DFT results

Q: What does PBEsol on HSE06 geometries give for C on O's site next to S on O's site in alpha-quartz SiO2 in P3221 (charge +1, spin 1/2, about C1 symmetry, nucleus: S with 1 C at 1.76 Å and 2 Si at 2.18 to 2.27 Å, part of the defect, 1.76 Å from the atom with the most spin) (remark: the sign means little, as η is near 1)?
A: The ³³S nuclear quadrupole coupling constant is 21.7 MHz.

Q: What does r²SCAN on HSE06 geometries give for the S_O-Sr_Hf complex in monoclinic HfO2 in P21/c (charge -1, spin 1/2, on the O site with 3 Hf at a mean 2.08 Å, about C1 symmetry, nucleus: S with 2 O at 2.33 to 2.56 Å, 3 Hf at 2.44 to 2.73 Å and 1 Sr at 2.92 Å, part of the defect and with the most spin) (remark: this charge is never the stable one)?
A: The ³³S nuclear quadrupole coupling constant is -28.7 MHz and the ∫(ρ↑ − ρ↓) dV over the atom's Voronoi cell is 0.557 electrons.

Task: estimate the HSE06 result for the N_Si-S_Si complex in diamond cubic Si in Fd-3m (charge 0, spin 1/2, about C3v symmetry, nucleus: S with 3 Si at 2.31 Å, part of the defect, 2.31 Å from the atom with the most spin) (remark: the cell is far too small for this state; sensitive to the k-mesh).
Answer: ³³S nuclear quadrupole coupling constant 25.7 MHz, η 0.00, ∫(ρ↑ − ρ↓) dV over the atom's Voronoi cell 0.028 electrons, integrated s spin density inside the atomic PAW sphere 0.024 electrons, spin-up minus spin-down p occupation in the atom's PAW sphere -0.006 electrons and integrated d spin density inside the atomic PAW sphere 0.002 electrons

Q: What does DD-PBE0 on HSE06 geometries give for C on O's site next to S on O's site in beta-Ga2O3 in C2/m (charge +1, spin 1/2, on the O site with 3 Ga at a mean 1.91 Å and the O site with 3 Ga at a mean 1.91 Å, about C1 symmetry, nucleus: S with 1 C at 1.75 Å and 2 Ga at 2.23 to 2.35 Å, part of the defect, 1.75 Å from the atom with the most spin) (remark: this charge is never the stable one)?
A: The ³³S nuclear quadrupole coupling constant is -22.4 MHz and the ∫(ρ↑ − ρ↓) dV over the atom's Voronoi cell is 0.113 electrons.